Simulation summary

Calculations on Mn at the Σ5 [001] symmetric tilt grain boundary with (210) boundary plane in fcc Cu (substituted for Cu, areal solute concentration 1.17 atoms/nm²) with PBEsol + Landauer transport (remark: the same calculation in r2SCAN missed its lab check on pure metals' clean boundaries; what a magnetic solute adds depends strongly on the functional; may not be converged) yield a specific resistance of one spin channel alone (spin up) of 0.298 fΩ m² and a specific resistance of one spin channel alone (spin down) of 0.466 fΩ m².